Computed values

At the ωB97M-V//r²SCAN+rVV10 level, the reaction [CH3O3S]* + Mo(CO)6 → [CH3O3S]Mo(CO)5* + CO at a full inhibitor layer of methanesulfonic acid (bound by MeSO3H + OH* → CH3SO3* + H2O; 3.4 per nm²) on a-SiO₂ (4.1 OH/nm²) (1.45 nm² supercell) (remark: not checked against measurements; one patch of a glass that a learned potential made; the slab has a lower form) shows a transition-state energy (relative to the separated reactants) of 0.77 eV, an activation barrier (from the adsorbed state) of 1.44 eV, a reaction energy (from the separated reactants to the adsorbed products) of 0.25 eV and a reaction energy (from the separated reactants to the separated products) of 0.44 eV.
According to r²SCAN+rVV10, the reaction O-[C4H12NSi]* + WF6 → O-WF5* + [C4H12NSi]F at a full inhibitor layer of bis(dimethylamino)dimethylsilane (bound by SiMe2(NMe2)2 + H* → SiC4H12N* + C2H7N; 1.8 per nm²) on a-Al₂O₃ (7.2 OH/nm²) (1.11 nm² supercell) (remark: not checked against measurements; an unconfirmed saddle; one patch of a glass that a learned potential made; the slab has a lower form) has a transition-state energy (relative to the separated reactants) of 0.78 eV and an activation barrier (from the adsorbed state) of 1.16 eV.
According to r²SCAN on r²SCAN+rVV10 geometries, the reaction Si-O + HF → Si-F + H-O of one molecule with one Si-O bond in methylated silica glass (SiCOH) with equal numbers of methyl groups and Si atoms (simulation cell Si₂₂C₂₂O₃₃H₆₆) (scission of a representative 1.63 Å bond, with 3 O and 1 C around the attacked silicon and 2 Si subtending 148° at the leaving oxygen) (remark: barely checked against measurements; the glass is a bond-switching model; probably about 0.2 eV too low, to judge by coupled cluster on molecules; a higher saddle may lie on the way) has a transition-state energy (relative to the free gas and the empty glass) of 0.98 eV and an activation barrier (from the molecule's lowest state beside the bond) of 1.27 eV.
At the rev-vdW-DF2//r²SCAN+rVV10 level, the reaction [C2F3O2]* + HfCp(NMe2)3 → NMe2* + [C2F3O2]Hf(C5H5)(NMe2)2* (HfCp(NMe2)3 = (cyclopentadienyl)tris(dimethylamido)hafnium) at a full inhibitor layer of CF3COOH (bound by CF3COOH → C2O2F3* + ½ H2; 6.3 per nm²), less one molecule per cell, on clean Ru(0001) surface (1.57 nm² supercell) (remark: not checked against measurements; from a constrained structure, not a true saddle) shows a transition-state energy (relative to the separated reactants) of 4.37 eV.
At the r²SCAN+rVV10 level, the reaction N-H* + Ru(EtCp)(NC4H4) → N-Ru(EtCp)* + pyrrole (Ru(EtCp)(NC4H4) = (ethylcyclopentadienyl)(pyrrolyl)ruthenium) at a full inhibitor layer of acetylacetone (enol) (bound by Hacac + NH2* → C5H7O2* + NH3; 3.4 per nm²), less one molecule per cell, on amorphous Si₃N₄ with 4.3×10¹⁴ cm⁻² NH₂ and 4.3×10¹⁴ cm⁻² NH (1.16 nm² supercell) (remark: not checked against measurements; its edge-sharing tetrahedra may be unusually reactive; one patch of a glass that a learned potential made; the slab has a lower form) shows a transition-state energy (relative to the separated reactants) of 1.67 eV, an activation barrier (from the adsorbed state) of 2.54 eV, a shift of the transition-state energy by the inhibitor (inhibited less uninhibited surface, each at its best site) of 1.39 eV, a reaction energy (from the separated reactants to the adsorbed products) of 1.24 eV and a reaction energy (from the separated reactants to the separated products) of 2.04 eV.
At the optB88-vdW//r²SCAN+rVV10 level, the reaction Ru(EtCp)2 → Ru(EtCp)* + EtCp* (Ru(EtCp)2 = bis(ethylcyclopentadienyl)ruthenium) at a full inhibitor layer of butylphosphonic acid (bound by BuPO3H2 → PC4H10O3* + ½ H2; 5.4 per nm²), less one molecule per cell, on bare W(110) (1.48 nm² cell) (remark: not checked against measurements; from a constrained structure, not a true saddle; the inhibitors move aside, over an unknown barrier; the reference layer relaxed to a lower form) shows a transition-state energy (relative to the separated reactants) of 9.09 eV, an activation barrier (from the adsorbed state) of 9.85 eV and a shift of the transition-state energy by the inhibitor (inhibited less uninhibited surface, each at its best site) of 11.86 eV.
According to r²SCAN+rVV10, the reaction MoO2(acac)2 → MoO(acac)2* + O* (MoO2(acac)2 = bis(acetylacetonato)dioxomolybdenum) at a full inhibitor layer of acetylacetone (enol) (bound by Hacac → C5H7O2* + ½ H2; 3.3 per nm²) on bare Mo(110) (1.54 nm² cell) (remark: not checked against measurements; from a constrained structure, not a true saddle; the inhibitors move aside, over an unknown barrier; the top may be a constrained point on the way into the layer) has a transition-state energy (relative to the separated reactants) of 0.25 eV and a shift of the transition-state energy by the inhibitor (inhibited less uninhibited surface, each at its best site) of 6.60 eV.
At the rev-vdW-DF2//r²SCAN+rVV10 level, the reaction O-H* + Ru(tmm)(CO)3 → O-Ru(CO)3(tmm·H)* (Ru(tmm)(CO)3 = tricarbonyl(trimethylenemethane)ruthenium) at a full inhibitor layer of butanethiol (bound by BuSH + OH* → C4H9S* + H2O; 3.3 per nm²) on a-HfO₂ (6.7 OH/nm²) (1.19 nm² supercell) (remark: not checked against measurements; from a constrained structure, not a true saddle; one patch of a glass that a learned potential made; the true top may be higher) shows a transition-state energy (relative to the separated reactants) of 1.99 eV, an activation barrier (from the adsorbed state) of 2.53 eV and a shift of the transition-state energy by the inhibitor (inhibited less uninhibited surface, each at its best site) of 1.45 eV.
At the r²SCAN+rVV10 level, the reaction Ru(dmbd)(CO)3 → Ru(CO)3* + dmbd* (Ru(dmbd)(CO)3 = tricarbonyl(2,3-dimethylbutadiene)ruthenium) at a full inhibitor layer of butylphosphonic acid (bound by BuPO3H2 → PC4H10O3* + ½ H2; 5.6 per nm²) on TiN(100) (clean surface) (1.78 nm² supercell) (remark: not checked against measurements; a structure isn't fully relaxed; a surface atom is drawn up, over an unknown barrier; from a constrained structure, not a true saddle; its electronic state is in doubt; the inhibitors move aside, over an unknown barrier) shows a transition-state energy (relative to the separated reactants) of 9.11 eV, an activation barrier (from the adsorbed state) of 9.55 eV and a shift of the transition-state energy by the inhibitor (inhibited less uninhibited surface, each at its best site) of 10.17 eV.